{"formula": "Sc4As2PSe", "sg": "P4/mmm, #123", "xc": "MACE-MPA-0 (machine-learned potential)", "S-wave velocity of the polycrystalline material [km/s]": 3.726, "Debye temperature (elastic) [K]": 451.7}
{"formula": "Ga2SSeTe", "sg": "Cc", "xc": "DFT-PBEsol", "S-wave velocity of the polycrystalline material [km/s]": 1.970, "Debye temperature (elastic) [K]": 219.0}
{"formula": "ordered MgSe0.25S0.25Te0.5", "sg": "I-4, #82", "xc": "DFT-r2SCAN", "S-wave velocity of the polycrystalline material [km/s]": 2.213, "Debye temperature (elastic) [K]": 241.8}
{"formula": "Co2Cu2Ni", "sg": "C2/m", "xc": "PET-OMat-S (machine-learned potential)", "S-wave velocity of the polycrystalline material [km/s]": 2.810, "Debye temperature (elastic) [K]": 418.7}
{"formula": "ordered Ta0.75Nb0.25NO", "sg": "C2, #5", "xc": "DFT-r2SCAN", "S-wave velocity of the polycrystalline material [km/s]": 3.001, "Debye temperature (elastic) [K]": 425.6}
{"formula": "BaZn2SiGeO7", "sg": "P21/m", "xc": "MACE-MPA-0 (machine-learned potential)", "S-wave velocity of the polycrystalline material [km/s]": 2.498, "Debye temperature (elastic) [K]": 337.8}
{"formula": "ordered Mg0.5Cd0.25Zn0.25O", "sg": "Cmmm, #65", "xc": "MACE-MPA-0 (machine-learned potential)", "S-wave velocity of the polycrystalline material [km/s]": 3.505, "Debye temperature (elastic) [K]": 525.8}
{"formula": "Sr6AsP3", "sg": "Cm", "xc": "PET-OMAD-S (machine-learned potential)", "S-wave velocity of the polycrystalline material [km/s]": 2.092, "Debye temperature (elastic) [K]": 223.5}
{"formula": "Al12Cu4IrAgPt2", "sg": "Cm, #8", "xc": "SevenNet-l3i5 (machine-learned potential)", "S-wave velocity of the polycrystalline material [km/s]": 1.973, "Debye temperature (elastic) [K]": 264.6}
{"formula": "AuCuIr6Y8", "sg": "I4/mmm, #139", "xc": "PET-OMat-S (machine-learned potential)", "S-wave velocity of the polycrystalline material [km/s]": 1.832, "Debye temperature (elastic) [K]": 223.4}
{"formula": "Cd2BeMg3Se6", "sg": "P1, #1", "xc": "SevenNet-l3i5 (machine-learned potential)", "S-wave velocity of the polycrystalline material [km/s]": 2.016, "Debye temperature (elastic) [K]": 227.5}
{"formula": "Mn3Ir3Co3Pb2Si", "sg": "Imm2", "xc": "MACE-MPA-0 (machine-learned potential)", "remark": "doubtful: it relaxed to a cell whose proportions differ from the given one's by over 8%", "S-wave velocity of the polycrystalline material [km/s]": 2.029, "Debye temperature (elastic) [K]": 277.6}